First-principles data

BaCu6O4 (space group Pnna)
functional: r2SCAN+U
heat of formation: -1.0 eV/atom

CaCeNb$_{2}$O$_{8}$ (space group C2)
functional: DFT-PBEsol
heat of formation: -3.1 eV/atom

Hf$_{3}$ON$_{3}$ (space group I-43m)
functional: r2SCANh
heat of formation: -2.2 eV/atom

GaSn2VO6 (space group R3)
functional: DFT-r2SCAN
heat of formation: -1.8 eV/atom

Nb3B4Se (space group P-6m2)
functional: DFT-r2SCAN
heat of formation: -0.7 eV/atom

MnAl$_{2}$Sb$_{2}$Te (space group P3m1)
functional: r2SCAN+rVV10
heat of formation: -0.3 eV/atom

Ga$_{2}$GeO$_{5}$ (space group C2/m)
functional: DFT-r2SCAN
heat of formation: -2.0 eV/atom

SiTeO$_{4}$ (space group P2$_{1}$/m)
functional: r2SCAN+D4
heat of formation: -2.0 eV/atom

NaInSb$_{2}$ (space group Pca2$_{1}$)
functional: r2SCAN+rVV10
heat of formation: -0.3 eV/atom

Bi$_{2}$FeGaO$_{6}$ (space group Pc)
functional: r2SCAN+U
heat of formation: -1.6 eV/atom

Bi$_{2}$O$_{2}$S (space group Pnnm)
functional: r2SCAN+rVV10
heat of formation: -1.1 eV/atom

Pd$_{2}$Al$_{2}$O$_{7}$ (space group C2/m)
functional: DFT-r2SCAN
heat of formation: -1.7 eV/atom

ordered GeAs$_{0.5}$P$_{0.5}$ (space group P6$_{3}$mc)
functional: r2SCAN+rVV10
heat of formation: 0.0 eV/atom

Ge$_{3}$Se$_{2}$S (space group C2/m)
functional: r2SCAN+rVV10
heat of formation: -0.2 eV/atom

Al6MoO12 (space group R-3)
functional: DFT-HSE06
heat of formation: -2.8 eV/atom

La$_{2}$BiTh$_{2}$SbO$_{2}$NH (space group Pmm2)
functional: DFT-HSE06
heat of formation: -2.1 eV/atom

Co7O8 (space group P1)
functional: r2SCAN+U
heat of formation: -1.1 eV/atom

Sc$_{7}$Ni$_{2}$Ga (space group P4$_{2}$/nmc)
functional: DFT-r2SCAN
heat of formation: -0.4 eV/atom

Ta$_{2}$MoO$_{6}$ (space group P4$_{2}$/mnm)
functional: DFT-r2SCAN
heat of formation: -2.6 eV/atom

Ni3As (space group I-4)
functional: DFT-r2SCAN
heat of formation: -0.2 eV/atom

ZnAlGeN$_{3}$ (space group I-42d)
functional: DFT-r2SCAN
heat of formation: -0.8 eV/atom

Hg2Si3O8 (space group P21/c)
functional: DFT-r2SCAN
heat of formation: -2.2 eV/atom

ZnInAlAs2Se (space group Cm)
functional: DFT-HSE06
heat of formation: -0.6 eV/atom

DyCo2B2 (space group I4/mmm)
functional: DFT-r2SCAN
heat of formation: -0.5 eV/atom